First-principles data

compound	symmetry	system	method	remark	ionization potential [eV]	measured
CaAl2Ge2	P-3m1	(11-20) surface, 4.2 Å film	revPBE+D3(BJ)	-	4.28	-
rhombohedral InAlAsSb	R3m, rhombohedral	(11$\bar{2}$0) face, 6.6 Å film	SCAN	-	5.14	-
monoclinic SnGeSe$_2$	P2$_1$/m, monoclinic	2D sheet, 2 layers	DFT-LDA	-	4.94	-
Bi2Se3	Pnma	(001) surface, 11.4 Å film	DFT-LDA	-	5.62	-
hexagonal Al$_2$SeS	P6$_3$mc, hexagonal	2D sheet, 2 layers	PBE+D3(BJ)	doubtful	5.83	-
monoclinic MgCdZnO$_3$	Cm, monoclinic	(010) face, 5.0 Å film	DFT (PBEsol)	-	5.55	-
marcasite-type ruthenium diantimonide	-	(010) face, 13.3 Å film	LAK	-	4.70	-
Al5P3N2	R3m	(11-20) surface, 5.4 Å film	DFT (PBE)	-	5.31	-
monoclinic HfPtS$_4$	P2/m, monoclinic	2D sheet, 3 layers	HSE06 hybrid DFT	doubtful: the cells may differ in a second way, such as a distortion that only some of them made, so their differences needn't come from the stated change	6.49	-
wurtzite GaN	P63mc	(10-10) surface, 11.0 Å film	r²SCAN+D4	-	5.85	GaN (P63mc): ionisation energy 7.5 eV (p-type; sum of electron affinity and band gap)
orthorhombic AuAlSe$_2$	Pmn2$_1$, orthorhombic	2D sheet, 1 layer	HSE06@PBE	doubtful	5.62	-
rhombohedral InAlCTe	R3m, rhombohedral	(11$\bar{2}$0) face, 7.1 Å film	DFT (PBE)	-	4.58	-
monoclinic SnHgSe$_2$	Cm, monoclinic	2D sheet, 2 layers	HSE06@PBE	-	5.78	-
CaMgSi	Pnma	(001) surface, 4.1 Å film	HSE06 hybrid DFT	-	2.79	-
monoclinic GaNbO$_4$ (gallium orthoniobate)	C2/m, monoclinic	(001) face, 18.9 Å film	DFT (PBEsol)	-	6.98	-
Al2BN3	Cmc21	(100) surface, 13.4 Å film	DFT (PBE)	-	4.92	-
rhombohedral ScZnInO$_4$	R3m, rhombohedral	(11$\bar{2}$0) face, 6.8 Å film	r2SCAN meta-GGA	-	5.67	-
hexagonal La2O2S	P-3m1	(11-20) surface, 8.0 Å film	PBEsol+D3	-	4.02	-
monoclinic B$_4$N$_3$P	Cm, monoclinic	(010) face, 6.8 Å film	HSE06@PBE	-	6.40	-
ScTaO4	Cmmm	(100) surface, 6.7 Å film	DFT (PBE)	-	6.99	-
hexagonal InAlO$_3$	P6$_3$/mmc, hexagonal	(10$\bar{1}$0) face, 8.5 Å film	DFT-LDA	-	6.07	-
trigonal MgZnO$_2$	P3m1, trigonal	(11$\bar{2}$0) face, 9.8 Å film	optB86b-vdW	-	5.90	-
h-magnesium monoxide	-	(11$\bar{2}$0) face, 5.3 Å film	HSE06@PBE	-	6.64	MgO (Fm-3m): ionisation energy 6.7 eV (MIES)
rhombohedral HfSiC$_2$	R3m, rhombohedral	(11$\bar{2}$0) face, 8.3 Å film	HSE06@PBE	-	4.16	-
orthorhombic LaAsTe	Pnma, orthorhombic	(010) face, 8.3 Å film	DFT (PBEsol)	-	4.00	-
orthorhombic KCNS	-	(010) face, 6.6 Å film	DFT (PBE)	-	6.12	-
A-type lanthanum sesquioxide	-	(0001) face, 6.0 Å film	r2SCAN meta-GGA	-	5.79	-
rhombohedral InGaSe$_2$	R3m, rhombohedral	2D sheet, 2 layers	PBEsol+D3(BJ)	doubtful	5.33	-
Cd2ZnS3	C2	(100) surface, 6.0 Å film	revPBE	-	5.91	-
TiSnSe4	Imma	(110) surface, 5.3 Å film	DFT (PBE)	-	5.62	-
rhombohedral Cd$_5$S$_3$SeTe	R3m, rhombohedral	(11$\bar{2}$0) face, 8.5 Å film	DFT (PBEsol)	-	5.66	-
rhombohedral InGaS$_2$	R3m, rhombohedral	2D sheet, 2 layers	PBE+D3(BJ)	doubtful	6.32	-